DFT results

| compound | space group | functional | atomic volume [A^3/atom] |
|---|---|---|---|
| Sr2HfRuO6 | No. 87 | GGA-PBEsol | 12.7 |
| MnCuZnAl | No. 99 | MACE-MPA-0 (machine-learned potential) | 13.2 |